PET-OMat-S (machine-learned potential) predicts that Ta1 W7 [P-4m2, No. 115] (remark: without LO-TO splitting) has a highest-frequency Γ mode without LO–TO splitting of 255 cm^-1.

DFT (PBEsol) gives Cu1 Ga1 Mg4 O6 [P2/m, No. 10] (remark: without LO-TO splitting) a highest-frequency Γ mode without LO–TO splitting of 630 cm^-1.

Stillinger-Weber (force field) gives ordered Hg0.5Zn0.5Se0.5Te0.5 [P3m1, No. 156] (+1.5% (11-20) biaxial strain) (remark: without LO-TO splitting) a highest-frequency Γ mode without LO–TO splitting of 287 cm^-1.

SevenNet-l3i5 (machine-learned potential) predicts that MnNi3N [P4/mmm] (remark: without LO-TO splitting) has a highest-frequency Γ mode without LO–TO splitting of 544 cm^-1.

MACE-MPA-0 (machine-learned potential) gives AuNiSn2 [P-31m] (remark: without LO-TO splitting) a highest-frequency Γ mode without LO–TO splitting of 211 cm^-1.

DFT (r2SCAN) gives NaTl-type LiAl (remark: without LO-TO splitting) a highest-frequency Γ mode without LO–TO splitting of 364 cm^-1.

MACE-MPA-0 (machine-learned potential) predicts that Al4 C5 W1 [R-3m, No. 166] (remark: without LO-TO splitting) has a highest-frequency Γ mode without LO–TO splitting of 574 cm^-1.

DFT (PBEsol) gives orthorhombic RuB2 ((001) biaxial strain, ε∥ = +2.4%, ε⊥ = 0) (remark: without LO-TO splitting) a highest-frequency Γ mode without LO–TO splitting of 754 cm^-1.

MACE-MPA-0 (machine-learned potential) gives VFeB [P-62m] (remark: without LO-TO splitting) a highest-frequency Γ mode without LO–TO splitting of 476 cm^-1.

DFT (PBEsol) predicts that PbSnTi2O6 [P4/mmm] (remark: without LO-TO splitting) has a highest-frequency Γ mode without LO–TO splitting of 772 cm^-1.

DFT (r2SCAN) predicts that S1 Te2 Zr3 [R32, No. 155] (+1.6% (0001) biaxial strain) (remark: without LO-TO splitting) has a highest-frequency Γ mode without LO–TO splitting of 247 cm^-1.

SevenNet-0 (machine-learned potential) predicts that Nb1 O6 Sn1 Sr2 [P4/mmm, No. 123] (remark: without LO-TO splitting) has a highest-frequency Γ mode without LO–TO splitting of 617 cm^-1.